DFT results

Formula, Symmetry, Method, Remark, Highest zone-center phonon [cm⁻¹]
Y₂RhGa₃, #194, DFT-PBEsol, without LO-TO splitting, 253
Y₃Ag₂Al, #164, DFT-PBEsol, without LO-TO splitting, 243
In5GaSb6, C2, DFT-PBEsol, without LO-TO splitting, 198
Sr2Pt4Si3, I-4m2, PET-OMAD-S (machine-learned potential), without LO-TO splitting, 397
Zr₂NbRh, #123, PET-OMAD-S (machine-learned potential), without LO-TO splitting, 204
MnRhAs, #186, PET-OMat-S (machine-learned potential), without LO-TO splitting, 236
NiAsS, Pca21, PET-OMat-S (machine-learned potential), without LO-TO splitting, 332
Ca₃CuN₂O, #123, MACE-MPA-0 (machine-learned potential), without LO-TO splitting, 661
MgY₃Ir₃Zn₂, #38, DFT-PBEsol, without LO-TO splitting, 290
Y2NiAl4Si2, I4/mmm, DFT-PBEsol, without LO-TO splitting, 403
V₂WFe, #225, MACE-MPA-0 (machine-learned potential), without LO-TO splitting, 234
WMoPt₄, #123, EAM (force field), without LO-TO splitting, 181
Co₃Al₄, #160, SevenNet-l3i5 (machine-learned potential), without LO-TO splitting, 346
Ta₅Ru₆Cu, #71, DFT-PBEsol, without LO-TO splitting, 220
Fe₃Ni₄Ga, #139, DFT-PBEsol, without LO-TO splitting, 293
Mg₄Y₃Cu₂, #12, PET-OMAD-S (machine-learned potential), without LO-TO splitting, 261
TaMoS₄, #51, rVV10, without LO-TO splitting, 395
TaWN, #129, DFT-PBEsol, without LO-TO splitting, 607
Ti₂NbB₄, #71, MACE-MPA-0 (machine-learned potential), without LO-TO splitting, 763
Hf4CoAg, P4/mmm, DFT-PBEsol, without LO-TO splitting, 178
Co₂NiCu₃, #156, DFT-PBEsol, without LO-TO splitting, 292
Ag5Al2, I4/mmm, PET-MAD-S 1.6 (machine-learned potential), without LO-TO splitting, 241
Rh3CuZn2, Cmmm, PET-OMat-S (machine-learned potential), without LO-TO splitting, 238
Sc₆PtSe₅, #12, PET-MAD-S 1.6 (machine-learned potential), without LO-TO splitting, 218
W2Co3Pt4, C2/m, PET-OMat-S (machine-learned potential), without LO-TO splitting, 222
HgIn₄P₄S, #160, DFT-PBEsol, without LO-TO splitting, 331
BaSrMgPd, #160, DFT-PBEsol, without LO-TO splitting, 260
Ca₂Rh₂Zn, #15, MACE-MPA-0 (machine-learned potential), without LO-TO splitting, 206
SrCaCu₂P₂, #164, PET-MAD-S 1.6 (machine-learned potential), without LO-TO splitting, 267
Ta₂MoGe₂Si₄, #5, MACE-MPA-0 (machine-learned potential), without LO-TO splitting, 351
Cs₂GeF₂Cl₄, #139, DFT-PBEsol, without LO-TO splitting, 572
Sc₆RuGa₂, #189, DFT-PBEsol, without LO-TO splitting, 260